compound	symmetry	system	functional	remark	result
an O vacancy near the interface of monoclinic HfO2(001) on amorphous SiO2	-	3.4 Å into the monoclinic HfO2 from interface 1, at a site bonded to 3 Hf, Fermi level at the VBM of monoclinic HfO2, against O2 molecules	HISS	one site in one model; the defect moves or rebonds away from this site; not checked against measurements	formation energy (charge +2) -3.26 eV
stack of monoclinic HfO2(001) between Ti3AlC(001) electrodes	-	interface number 2	PBEsol	one small model of the interface; the same calculation in HSE06 failed its lab check	electron barrier from the Fermi level to the oxide's CBM 0.41 eV
surface reaction CH3C(C)CH_ads → CH3CC_ads + CH_ads on Mo5Si3(110), Si termination	-	-	harmonic transition-state theory on RPBE//rev-vdW-DF2	-	log10 of the forward rate constant in s⁻¹ (200 °C) 4.7; log10 of the forward rate constant in s⁻¹ (300 °C) 6.1; log10 of the forward rate constant in s⁻¹ (400 °C) 7.1; log10 of the backward rate constant in s⁻¹ (300 °C, per site at unit coverages) 4.4
amorphous SiO2 with 4.1 OH/nm²	-	reaction C4H10O3P* + H* → BuPO3H2 at a full inhibitor layer of butylphosphonic acid (bound by BuPO3H2 + OH* → PC4H10O3* + H2O; 3.4 per nm²), surface cell area 1.45 nm²	transition-state theory on optB88-vdW//r2SCAN+rVV10	r2SCAN+rVV10 missed its lab check on layers' densities and losses; one patch of a glass that a learned potential made; other bonds change too; the slab has a lower form	log10 of the reverse rate constant in s⁻¹ (250 °C) 1.8; Arrhenius activation energy of desorption of the gaseous product (250 °C) 2.86 eV; log10 of the rate constant of desorption of the gaseous product in s⁻¹ (250 °C) -7.1
perovskite (SrHfO3)_8 cell with 1 O missing and Al occupying 2 of the Hf positions	-	lowest arrangement found, stress-free, space group Amm2, pseudocubic axes a ≤ b ≤ c, single domain at 0 K and fixed strain	r2SCAN+rVV10 with PBEsol's Born charges and ε∞	not checked against measurements	permittivity between fields of ±1 MV/cm (along c) 27.6; polarization induced by 1 MV/cm (along c) 2.36 μC/cm²; energy density stored at 1 MV/cm (along c) 1.18 J/cm³
ion-pair production in the gas phase (e + TaF2(OH) → TaF(OH)⁺ + F⁻ + e)	-	-	B2GP-PLYP-D3(BJ)//ωB97X-D3(BJ)	not checked against measurements	thermochemical threshold energy at 0 K 10.62 eV
monoclinic hafnium oxide	-	La incorporated on the Hf sublattice, q = 0, S = 1/2, approximately C1 symmetry	r2SCAN on HSE06 geometries	-	net spin on all the Hf atoms -0.03 electrons; net spin on all the La atoms 0.03 electrons; net spin on all the O atoms 1.00 electrons
Tl-doped β-Ga2O3 (C2/m, 8.33% of Ga sites substituted, 3.2×10²¹ cm⁻³)	-	neutral dopants periodically arranged on Cs sites with 6-fold oxygen coordination, undoped lattice constants from r2SCAN, SOC omitted	HSE06 on r2SCAN geometries	not checked against measurements	number of free carriers per dopant in the host's bands 0.00; calculated band gap of the undoped host 4.151 eV; calculated gap between the doped cell's filled and empty bands (at the sampled k-points) 3.791 eV
gas-phase dissociative ionization e⁻ + IrCp(PH3) → IrCp⁺ + PH3 + 2 e⁻	-	-	B2GP-PLYP-D3(BJ)//ωB97X-D3(BJ)	not checked against measurements	thermochemical threshold energy at 0 K 8.89 eV
Ga2O3 (amorphous)	-	O atom (neighbours Ga at 1.83 Å (which has 4 O), Ga at 1.87 Å (5 O), Ga at 2.19 Å (5 O)), quenched, defect-free, sample ID 3, 1 eV broadening applied, energy calibrant: measured ZnO peak	LAK with a full core hole on r2SCAN geometries	such values missed their lab check; a learned potential made the glass	onset of the O K-edge absorption (where the cross-section reaches 0.25 Mb) 532.03 eV; centroid of the O K-edge absorption (over 528 to 548 eV) 538.87 eV; peak energy of the O K-edge absorption (1st of 5 peaks) 534.8 eV; peak energy of the O K-edge absorption (2nd of 5 peaks) 540.3 eV; peak energy of the O K-edge absorption (3rd of 5 peaks) 542.6 eV; peak energy of the O K-edge absorption (4th of 5 peaks) 545.3 eV
wz-Al0.67Sc0.33N with a cation-site La concentration of 8.33%	-	(0001) film, biaxial strain ε = -2%, one Al28Sc16La4N48 quasirandom cell, no domain walls	r²SCAN	the same calculation in r2SCAN+rVV10 missed its lab check	piezoelectric constant d33,f of a clamped film (along its normal) 7.63 pm/V
Ru	P63/mmc	in tension along [2-1-10], other stresses relaxed	r²SCAN	-	transverse strain (perpendicular to the load and to [0001], at 13.8% tensile strain) -3.8 %; transverse strain (perpendicular to the load and to [0001], at 15% tensile strain) -4.3 %
an extra Cu atom in amorphous Si3N4	-	charge -1, Fermi level at mid-gap, mean over cells' lowest sites	HSE06 on r2SCAN geometries	not checked against measurements; a learned potential made the glass; the guest binds to a flaw of the glass in some cells	solution energy (against a free Cu atom) -1.47 eV
aqueous-phase C2H5N4⁺	-	singlet, protonated at ring N ×2; ligand, in any protonation state: 3-amino-1,2,4-triazole	ωB97M-V/SMD//B3LYP-D4 with no outer waters	-	HOMO energy -9.702 eV; LUMO energy (may be a diffuse state) 1.001 eV; continuum solvation energy -295.2 kJ/mol; dipole moment (about the center of mass) 6.06 D
hydroxylated monoclinic ZrO2(-111), with 4.5 bridging OH per nm²	-	reaction O-H* + Hf(NMe2)4 → O-Hf(NMe2)3* + HNMe2 (Hf(NMe2)4 = tetrakis(dimethylamido)hafnium), 1.33 nm² cell	rev-vdW-DF2//r2SCAN+rVV10	not checked against measurements	reaction energy (from the separated reactants to the separated products) -2.75 eV
thermal ALD of NiAl on Al/Ni-terminated NiAl(110) using Ni(CH2CHCH2)2 and then AlH(CH3)2	-	doses: 10 Pa for 2 s then 100 Pa for 10 s, with 5 s purges	a mean-field microkinetic model on r2SCAN+rVV10//rev-vdW-DF2 (worse than guessing on published processes)	this model missed its lab check; growth from the precursor alone may be false; the model has no sink for the precursor's carbon, so any that stays limits growth; saturation is unsure, as dense layers rebuild the surface; the cycles deposit an excess of the co-reactant's metal, with solid C favoured; the co-reactant alone keeps depositing its own metal	net Al growth per cycle (400 °C) 36 atoms/nm²; net Ni growth per cycle (400 °C) 0.00 atoms/nm²